Simulation summary

With a collision-limit estimate on ωB97M-V//PBE0-D3(BJ), we obtain for the gas-phase reaction YCp2I → YCp2 + I (remark: not checked against measurements) a log10 of an upper bound on the high-pressure rate constant in s⁻¹ (200 °C) of -27.4, a log10 of an upper bound on the high-pressure rate constant in s⁻¹ (300 °C) of -19.7 and a log10 of an upper bound on the high-pressure rate constant in s⁻¹ (400 °C) of -14.3.

Calculations on the gas-phase reaction NbF4(NHMe) → NbF4 + NHMe with a collision-limit estimate on r2SCAN-D4//PBE0-D3(BJ) (remark: not checked against measurements) yield a log10 of an upper bound on the high-pressure rate constant in s⁻¹ (200 °C) of -16.3, a log10 of an upper bound on the high-pressure rate constant in s⁻¹ (300 °C) of -10.1 and a log10 of an upper bound on the high-pressure rate constant in s⁻¹ (400 °C) of -5.8.

With a collision-limit estimate on r2SCAN-D4//PBE0-D3(BJ), we obtain for the gas-phase reaction [AlH2(NMe2)]2 → 2 AlH2(NMe2) (remark: not checked against measurements) a log10 of an upper bound on the high-pressure rate constant in s⁻¹ (200 °C) of -5.6, a log10 of an upper bound on the high-pressure rate constant in s⁻¹ (300 °C) of -1.2 and a log10 of an upper bound on the high-pressure rate constant in s⁻¹ (400 °C) of 1.8.

Calculations on the gas-phase reaction B(SiMe3)Cl2 → BCl2 + SiMe3 with a collision-limit estimate on PBE0-D3(BJ) (remark: not checked against measurements) yield a log10 of an upper bound on the high-pressure rate constant in s⁻¹ (200 °C) of -21.2, a log10 of an upper bound on the high-pressure rate constant in s⁻¹ (300 °C) of -14.3 and a log10 of an upper bound on the high-pressure rate constant in s⁻¹ (400 °C) of -9.4.

With a collision-limit estimate on PBE0-D3(BJ), we obtain for the gas-phase reaction CaCl2 → CaCl + Cl (remark: not checked against measurements) a log10 of an upper bound on the high-pressure rate constant in s⁻¹ (200 °C) of -36.3, a log10 of an upper bound on the high-pressure rate constant in s⁻¹ (300 °C) of -27.1 and a log10 of an upper bound on the high-pressure rate constant in s⁻¹ (400 °C) of -20.6.

With a collision-limit estimate on PBE0-D3(BJ), we obtain for the gas-phase reaction Ga(NMe2) → Ga + NMe2 (remark: not checked against measurements) a log10 of an upper bound on the high-pressure rate constant in s⁻¹ (200 °C) of -15.6, a log10 of an upper bound on the high-pressure rate constant in s⁻¹ (300 °C) of -10.0 and a log10 of an upper bound on the high-pressure rate constant in s⁻¹ (400 °C) of -6.0.

With a collision-limit estimate on ωB97M-V//PBE0-D3(BJ), we obtain for the gas-phase reaction [InH2Me]2 → 2 InH2Me (remark: not checked against measurements) a log10 of an upper bound on the high-pressure rate constant in s⁻¹ (200 °C) of 8.3, a log10 of an upper bound on the high-pressure rate constant in s⁻¹ (300 °C) of 10.1 and a log10 of an upper bound on the high-pressure rate constant in s⁻¹ (400 °C) of 11.3.

With a collision-limit estimate on ωB97M-V//PBE0-D3(BJ), we obtain for the gas-phase reaction [SrCl2]2 → 2 SrCl2 (remark: not checked against measurements) a log10 of an upper bound on the high-pressure rate constant in s⁻¹ (200 °C) of -7.5, a log10 of an upper bound on the high-pressure rate constant in s⁻¹ (300 °C) of -3.0 and a log10 of an upper bound on the high-pressure rate constant in s⁻¹ (400 °C) of 0.2.

With a collision-limit estimate on r2SCAN-D4//PBE0-D3(BJ), we obtain for the gas-phase reaction Ru(CO)4(NH3) → Ru(CO)3(NH3) + CO (remark: not checked against measurements) a log10 of an upper bound on the high-pressure rate constant in s⁻¹ (200 °C) of 3.9, a log10 of an upper bound on the high-pressure rate constant in s⁻¹ (300 °C) of 6.4 and a log10 of an upper bound on the high-pressure rate constant in s⁻¹ (400 °C) of 8.2.

With a collision-limit estimate on ωB97M(2)//PBE0-D3(BJ), we obtain for the gas-phase reaction SiMe3(OH) → SiMe2(OH) + Me (remark: not checked against measurements) a log10 of an upper bound on the high-pressure rate constant in s⁻¹ (200 °C) of -25.0, a log10 of an upper bound on the high-pressure rate constant in s⁻¹ (300 °C) of -17.4 and a log10 of an upper bound on the high-pressure rate constant in s⁻¹ (400 °C) of -12.0.

Calculations on the gas-phase reaction Co(acac)(CO)2 → Co(CO)2 + acac (acac: acetylacetonato) with a collision-limit estimate on ωB97M-V//PBE0-D3(BJ) (remark: not checked against measurements; a ground state's spin is unsure) yield a log10 of an upper bound on the high-pressure rate constant in s⁻¹ (200 °C) of -19.9, a log10 of an upper bound on the high-pressure rate constant in s⁻¹ (300 °C) of -13.2 and a log10 of an upper bound on the high-pressure rate constant in s⁻¹ (400 °C) of -8.4.

With a collision-limit estimate on ωB97M-V//PBE0-D3(BJ), we obtain for the gas-phase reaction Hf(NCO)4 → Hf(NCO)3 + NCO (remark: not checked against measurements) a log10 of an upper bound on the high-pressure rate constant in s⁻¹ (200 °C) of -38.5, a log10 of an upper bound on the high-pressure rate constant in s⁻¹ (300 °C) of -28.4 and a log10 of an upper bound on the high-pressure rate constant in s⁻¹ (400 °C) of -21.3.

Calculations on the gas-phase reaction SnH3(OEt) → SnH3 + OEt with a collision-limit estimate on CCSD(T)//PBE0-D3(BJ) (remark: not checked against measurements) yield a log10 of an upper bound on the high-pressure rate constant in s⁻¹ (200 °C) of -17.5, a log10 of an upper bound on the high-pressure rate constant in s⁻¹ (300 °C) of -11.1 and a log10 of an upper bound on the high-pressure rate constant in s⁻¹ (400 °C) of -6.7.

With a collision-limit estimate on r2SCAN-D4//PBE0-D3(BJ), we obtain for the gas-phase reaction AlH3(NH2Me) → AlH3 + MeNH2 (remark: not checked against measurements) a log10 of an upper bound on the high-pressure rate constant in s⁻¹ (200 °C) of 2.5, a log10 of an upper bound on the high-pressure rate constant in s⁻¹ (300 °C) of 5.0 and a log10 of an upper bound on the high-pressure rate constant in s⁻¹ (400 °C) of 6.8.

With a collision-limit estimate on CCSD(T)//PBE0-D3(BJ), we obtain for the gas-phase reaction AlMe3(OH2) → AlMe3 + H2O (remark: not checked against measurements) a log10 of an upper bound on the high-pressure rate constant in s⁻¹ (200 °C) of 9.6, a log10 of an upper bound on the high-pressure rate constant in s⁻¹ (300 °C) of 10.7 and a log10 of an upper bound on the high-pressure rate constant in s⁻¹ (400 °C) of 11.5.

Calculations on the gas-phase reaction Mo(EtCp)(CO)2(NO) → Mo(EtCp)(CO)2 + NO with a collision-limit estimate on PBE0-D3(BJ) (remark: not checked against measurements; a ground state's spin is unsure) yield a log10 of an upper bound on the high-pressure rate constant in s⁻¹ (200 °C) of -18.1, a log10 of an upper bound on the high-pressure rate constant in s⁻¹ (300 °C) of -11.6 and a log10 of an upper bound on the high-pressure rate constant in s⁻¹ (400 °C) of -7.1.